First-principles data

At the DFT (r2SCAN) level, an ordered alloy formed by replacing 1 out of every 32 Si atoms with Sn in Si (Fd-3m) (cell formula Si31Sn, SG I-43m, charge 0, tensile axis [111], other σij = 0) shows a length of the most stretched Si–Si bond at 0% tensile strain of 2.373 Å, a length of the most stretched Si–Si bond at 1% tensile strain of 2.389 Å, a length of the most stretched Si–Si bond at 2.5% tensile strain of 2.415 Å, a length of the most stretched Si–Si bond at 5% tensile strain of 2.461 Å, a length of the most stretched Si–Si bond at 7.5% tensile strain of 2.515 Å and a length of the most stretched Si–Si bond at 10% tensile strain of 2.576 Å.

At the optB88-vdW//rev-vdW-DF2 level, the reaction SiCl2I2* → SiClI2* + Cl* on Si-terminated NbSi2(10-12) (remark: the same calculation in rev-vdW-DF2 missed its lab check; only an estimate, as no saddle converged) shows an Ea from the adsorbed reactant of 0.24 eV and a transition-state energy relative to the gas-phase reactant of -0.51 eV.

At the DFT (r2SCAN) level, an In atom (bonded to 6 O; 3.07 Å from the defect) at interstitial H (charge +1; as a hydroxyl; nearest metals Ga at 2.4 Å, In at 2.6 Å, In at 2.9 Å, In at 2.9 Å and In at 3.1 Å) in amorphous mixed oxide of indium, gallium and zinc in the atomic proportions 3:2:1 (remark: such values missed their lab check, which had only other elements; a learned potential made the glass; includes a lasting rearrangement of the glass) shows a ¹¹⁵In NMR quadrupolar coupling parameter C_Q of 291 MHz and a quadrupole asymmetry parameter η of 0.75.

At the optB88-vdW//rev-vdW-DF2 level, SiFN(CH3)2* dissociation to SiN(CH3)2* + F* on Si-terminated RhSi(011), a MnP-type structure indexed with b < a < c (remark: the same calculation in rev-vdW-DF2 missed its lab check) shows an Ea from the adsorbed reactant of 0.86 eV.

According to DFT (r2SCAN), Li on Zn's site next to interstitial H in wurtzite ZnO (P63mc) (charge 0, atom: O with 1 H at 0.97 Å and 3 Zn at 2.04 Å, 1.0 Å from the defect) has a ground-state q_Bader(O) of -1.29 e and a Δq_Bader(O) relative to the pristine bulk of -0.02 e.

According to hybrid DFT (HSE06), the Re_{Zn} defect in sphalerite ZnTe (each chemical potential set to the energy per atom of the pure element) (remark: a hybrid suits this metal reservoir poorly; not checked against measurements) has an energy of defect formation with the Fermi level at the gap centre of 4.42 eV, an equilibrium charge state for a mid-gap Fermi level of 0.00 e, a ΔEf(q = +1) with the Fermi energy at the VBM of 3.46 eV, a ΔEf(q = 0) with the Fermi energy at the VBM of 4.42 eV, a ΔEf(q = -1) with the Fermi energy at the VBM of 6.41 eV and a ΔEf(q = -2) with the Fermi energy at the VBM of 8.42 eV.

At the r2SCAN+rVV10 on r2SCAN geometries level, cleavage on the (111) plane of TiC (Fm-3m) (with a stepped cut in a cell of 6.12 × 6.12 Å at 60°) (remark: not checked against measurements; r2SCAN probably overstates the clean faces' magnetism) shows a relaxed W_sep (two-surface total, lowest-energy r2SCAN geometry found) of 6.87 J/m^2.

At the r2SCAN-D4//ωB97X-D3(BJ) level, the gas-phase reaction Hf(N(CH3)2)3Cp + cyclo[NHSiH2NHSiH2] → Hf(cyclo[NSiH2NHSiH2])(N(CH3)2)3 + CpH (second reactant: a molecular model of a silazane ring of two Si; surface modeled: silicon nitride) (remark: not checked against measurements; a structure keeps a stray imaginary mode) shows a reaction enthalpy ΔHr (298 K) of 44.7 kJ mol⁻¹.

According to RPBE//rev-vdW-DF2, CH2CCHCCH* on Mo(110) (remark: the same calculation in rev-vdW-DF2 missed its lab check) has a surface binding energy of the adsorbate, Eb (negative if bound) of -4.46 eV and an energy of formation from CH4(g) and H2(g) of 5.19 eV.

According to rev-vdW-DF2, SiCl(ads) on TiSi2(111) (C54 phase, Si termination) with a precoverage of 17.6 Si/nm² (supercell area of 1.36 nm²) (remark: this method missed its lab check on clean surfaces; the surface itself rearranges; the layer rearranges into a lower form than its reference; an adsorbed state may be short-lived; the layer has a lower arrangement that the search missed; the search may have missed a lower arrangement of the layer) has a formation energy relative to SiH4(g), HCl(g) and H2(g) of -1.42 eV and a shift in adsorption energy vs. the clean surface (positive if weaker) of -0.40 eV.

According to HSE06-D3(BJ)//r2SCAN+rVV10, the reaction O-H* + HfCp(OMe)3 → O-Hf(C5H5)(OMe)2* + MeOH (HfCp(OMe)3 = (cyclopentadienyl)trimethoxohafnium) on hydroxylated m-ZrO2(-111) slab carrying 4.5 bridging OH per nm² (surface cell area 1.33 nm²) (remark: r2SCAN+rVV10 missed its lab check on barriers; a lower path may exist) has an ETS − E(separated reactants) of -2.64 eV.

At the scalar-relativistic r2SCAN level, the isolated neutral Xe–Re diatomic system (for the lowest-energy unrestricted determinant found) shows a mean-square total spin ⟨S²⟩ at a distance of 0.4 Å of 0.76, a mean-square total spin ⟨S²⟩ at a distance of 0.45 Å of 0.75, a mean-square total spin ⟨S²⟩ at a distance of 0.5 Å of 0.75, a mean-square total spin ⟨S²⟩ at a distance of 0.6 Å of 0.76, a mean-square total spin ⟨S²⟩ at a distance of 0.7 Å of 3.76 and a mean-square total spin ⟨S²⟩ at a distance of 0.8 Å of 0.76.

According to hybrid DFT (HSE06), an O vacancy in amorphous In-Ga-Zn oxide (In:Ga:Zn = 4:1:1) (mean over sites) (remark: a learned potential made the glass; probably too shallow; leaves out levels buried in the valence band, so may be too shallow; some of its traps are shallow in r2SCAN, and may ionise in a larger cell) has an occupied defect Kohn–Sham eigenvalue relative to the CBM, charge 0 of -0.99 eV.

At the optB86b-vdW on r2SCAN geometries level, nickel diffusion via vacancies in Nb2N (P-31m) (at a Nb lattice site with a paired Nb vacancy, rich limits bounded by the pure elements or by spontaneously forming vacancies, no competing compounds included) (remark: the same calculation in r2SCAN missed its lab check; diffusion in real samples may be far faster) shows an activation energy for diffusion including vacancy formation in the niobium-rich limit of 5.58 eV and an activation energy for diffusion including vacancy formation in the nitrogen-rich limit of 4.01 eV.

According to r2SCAN on r2SCAN+rVV10 geometries, the adsorbed product of the step Hf(NEtMe)4 → Hf(NEtMe)3* + NEtMe* on pristine p(2×2)-reconstructed Ge(100) with buckled dimers (at a coverage of 0.78/nm²) (remark: the product may have lower forms) has an E_vac(with adsorbate) − E_vac(without adsorbate) of -1.43 eV.

At the r2SCAN ΔSCF on r2SCAN+rVV10 geometries level, a C atom (in C8H10O2Ru; bonded to 3 H and C; one of 2 alike) of the adsorbed product of the step Ru(dmbd)(CO)3 → Ru(dmbd)(CO)2* + CO (dmbd = 2,3-dimethylbutadiene) on NH2- and NH-covered beta-phase Si3N4(0001) (6.0 and 6.0 per nm², respectively) (at a coverage of 0.67/nm²) (remark: not checked against measurements; the product may have lower forms) shows a core-level C 1s binding-energy shift (relative to C bonded to 3 H and C in gaseous Ru(dmbd)(CO)3) of -1.65 eV, an initial-state part of the C 1s shift (relative to C bonded to 3 H and C in gaseous Ru(dmbd)(CO)3) of -0.94 eV and a final-state (screening) part of the C 1s shift (relative to C bonded to 3 H and C in gaseous Ru(dmbd)(CO)3) of -0.71 eV.

At the DD-r2SCAN level, W on Hf's site in monoclinic HfO2 (P21/c) (net spin 2 μB at charge -2 and 1 μB at charge -3, in a metastable form at charge -2) (remark: one charge is never the lowest (negative U); the same atoms are lower as another defect; the carrier changes its orbital on the way; one vibration describes it poorly; such barriers missed their lab check, and real ones can be far lower) shows a classical electron-capture energy barrier from the crossing of the configuration-coordinate curves, initial charge -2 of 0.55 eV.

At the DFT (r2SCAN) level, an O atom (of a hydroxyl; neighbours Zn at 1.88 Å (which has 4 O), In at 2.20 Å (6 O); H at 0.997 Å; 1.0 Å from the defect) at an O vacancy holding two H (charge +2; as one H on metal and a hydroxyl; the missing O was bonded to 1 In, 1 Ga and 2 Zn; nearest metals Ga at 1.9 Å, Zn at 2.1 Å, Zn at 2.5 Å, In at 2.6 Å and Ga at 3.5 Å) in a-InGaZnO4 obtained at a quenching rate of 3 K ps⁻¹ (remark: such values missed their lab check; a learned potential made the glass; includes a lasting rearrangement of the glass) shows a ¹⁷O quadrupole coupling C_Q (eQV_zz/h) of -4.13 MHz and a quadrupole asymmetry parameter η of 0.62.

According to rev-vdW-DF2, an adlayer of atomic Cl on Si-terminated PtSi(011) (axes b < a < c) (supercell area of 1.58 nm²) has a work function at an adsorbate density of 5.1 nm⁻² of 5.50 eV, an average QTAIM (Bader) charge per adsorbate at 5.1 nm⁻² of -0.70 e, a work function at an adsorbate density of 5.7 nm⁻² of 5.52 eV, an average QTAIM (Bader) charge per adsorbate at 5.7 nm⁻² of -0.69 e, a work function at an adsorbate density of 6.3 nm⁻² of 5.53 eV and an average QTAIM (Bader) charge per adsorbate at 6.3 nm⁻² of -0.69 e.

At the harmonic transition-state theory on RPBE//rev-vdW-DF2 level, CH3CH2OH* → CH3CH2O* + H* on Cu(111) shows a log10 of the reverse rate coefficient in s⁻¹ per surface site at 300 °C, for unit coverages of the reacting species of 4.7 and a reactive sticking coefficient at 300 °C (log10) of -14.9.

At the rev-vdW-DF2//r2SCAN+rVV10 level, the reaction O-AlMe2* + H2O + H2O → O-AlMe(OH)* + CH4 + H2O (co-reactant's ligand exchange; following O-H* + AlMe3 → O-AlMe2* + CH4; the grafted Al is bonded to one O and one OH of the surface) on α-cristobalite SiO2(101) with 4.9 single Si-OH groups per nm² (1.63 nm² supercell) (remark: r2SCAN+rVV10 missed its lab check on barriers; other bonds change too) shows a surface reaction barrier from the adsorbed reactant, E_act of 0.56 eV.

According to r2SCAN+rVV10, the reaction C2H3O2* + H2O → AcOH + OH* at a full inhibitor layer of acetic acid (bound by AcOH + OH* → C2H3O2* + H2O; 5.4 per nm²) on a-Al2O3 (7.2 OH/nm²) (surface cell area 1.11 nm²) (remark: this method missed its lab check on layers' densities and losses; a higher saddle may lie on the way; one patch of a glass that a learned potential made; the slab has a lower form; the top comes before the co-reactant splits) has an ETS − EIS, with the adsorbed state as initial state (IS) of 1.40 eV and an ETS − E(separated reactants) of 0.35 eV.

At the RPBE ΔSCF on r2SCAN+rVV10 geometries level, a C atom (in C12H13Ru; bonded to H, 2 C and Ru; C-C 1.42 to 1.46 Å, C-Ru 2.39 Å; one of 6 alike) of reacted (benzene)(1,3-cyclohexadiene)ruthenium (split into C12H13Ru (on Ru) and H (on Ru)) on bare Ru(0001) (coverage 0.99 per nm²) (remark: not checked against measurements; other products may be lower) shows a core-level C 1s binding-energy shift (relative to C bonded to H, 2 C and Ru in gaseous Ru(C6H6)(chd), 1.41, 1.42 and 2.24 Å from its heavy neighbours, after adding the adsorbate-free surface's work function) of -1.11 eV.

At the HISS level, a regular Si-Si bond with added NH near the interface of SiO2 on Si(001) (model 3) (in the silicon, 1.6 Å away from interface 1) (remark: one site in one model; a lower structure may be missing; not checked against measurements) shows a passivation reaction energy (negative if exothermic) exchanging atoms with N2 molecules and H2 molecules (Fermi level at mid-gap of Si) of -1.43 eV and a passivation reaction energy (negative if exothermic) from NH3, releasing H2 (Fermi level at mid-gap of Si) of -0.20 eV.

At the r2SCAN+rVV10 level, polar orthorhombic (Pca21) Hf0.5Zr0.5O2 with Ce on 12.5% of the cation sites ((111) film at -2% biaxial strain, one quasi-random Hf14Zr14Ce4O64 cell) shows an average Z*_Born(Ce) of 5.56 e, an average Z*_Born(Hf) of 5.31 e, an average Z*_Born(Zr) of 5.40 e and an average Z*_Born(O) of -2.69 e.

At the HSE06 on r2SCAN geometries level, an O atom (bonded to 2 In and 1 Ga at 1.79 to 2.20 Å) in amorphous mixed oxide of indium, gallium and zinc in the atomic proportions 1:2:1 (quenched structure 1, no defects) (remark: such values missed their lab check; a learned potential made the glass) shows a ¹⁷O quadrupole coupling C_Q (eQV_zz/h) of 5.79 MHz.

According to DFT (PBEsol), the Sc_{i} defect in ScAl (Pm-3m) (remark: not checked against measurements; its lowest form is Sc on Al's site plus Al interstitial) has an E_f,eff (300 °C, stoichiometric composition) of 3.87 eV and a binding energy Eb (Sc on Al's site and Al interstitial, energy cost of separating the pair) of 0.24 eV.

At the DD-PBE0 on r2SCAN+rVV10 geometries level, BaSnO3 (perovskite) (I4/mcm film in (001) orientation, strained -3% along both in-plane directions) (remark: not checked against measurements) shows a computed Eg of 3.56 eV.

According to r2SCAN+rVV10, P21/c ZrO2 with 6.25% of the cations replaced by Gd, charge-balanced by O vacancies at 1.56% site concentration (on a (001) polar-phase template at -3% epitaxial strain, in its own energetically favored orientation, one Zr30Gd2O63 quasirandom configuration) (remark: the monoclinic phase is strongly distorted) has a density of 6.147 g/cm^3 and an effective infrared-active mode frequency of 350 1/cm.

At the DD-r2SCAN level, the Si_{i} defect in zinc-blende SiGe (chemically ordered alloy, total spin moment of 0 μ_B in the +2 charge state and 1 μ_B in the +1 charge state) (remark: it has rearranged away from the named sites; one charge is never the lowest (negative U)) shows a mass-weighted displacement ΔQ between charge states +2 and +1 of 7.49 amu^½ Å and a maximum atomic displacement between charge states +2 and +1 of 0.69 Å.

According to harmonic transition-state theory on RPBE//rev-vdW-DF2, CHNH* → HCN* + H* on Co/Si-terminated CoSi(100) has a log10 of the rate constant of the forward reaction in s⁻¹ at 200 °C of -3.7, a log10 of the rate constant of the forward reaction in s⁻¹ at 300 °C of -0.9, a log10 of the rate constant of the forward reaction in s⁻¹ at 400 °C of 1.2 and a log10 of the reverse rate coefficient in s⁻¹ per surface site at 300 °C, for unit coverages of the reacting species of 2.7.

At the binary-encounter-Bethe (BEB) theory on Hartree-Fock orbitals with an ωB97M-V threshold level, gaseous LaMe3 (name: trimethyllanthanum) (remark: not checked against measurements; Hartree-Fock's electronic state may differ from DFT's) shows an electron collisional ionisation rate coefficient in a Maxwellian plasma with kT_e = 2 eV of 1.3e-15 m³/s, an electron collisional ionisation rate coefficient in a Maxwellian plasma with kT_e = 3 eV of 7.5e-15 m³/s, an electron collisional ionisation rate coefficient in a Maxwellian plasma with kT_e = 5 eV of 3.6e-14 m³/s and an electron collisional ionisation rate coefficient in a Maxwellian plasma with kT_e = 10 eV of 1.5e-13 m³/s.